DFT results

Ti5Al2C3 in R-3m, dilute Ir solute by r²SCAN → heat of solution of Ir -0.50 eV, heat of solution of Ir at saturation 1.68 eV, change of volume by one atom of Ir -4.0 Å³
tantalum nitride (Ta5N6) in No. 193, dilute-limit Ir incorporation by r²SCAN → heat of solution of Ir 2.67 eV, heat of solution of Ir at saturation 3.11 eV, change of volume by one atom of Ir 0.0 Å³
C40 tantalum disilicide in No. 181, dilute-limit Ir incorporation by r²SCAN → heat of solution of Ir -0.02 eV, heat of solution of Ir at saturation 1.75 eV, change of volume by one atom of Ir -4.2 Å³
hafnium tantalum carbide (HfTaC2) in No. 166, dilute-limit Ir incorporation by r²SCAN → heat of solution of Ir 2.37 eV, heat of solution of Ir at saturation 2.87 eV, change of volume by one atom of Ir -1.4 Å³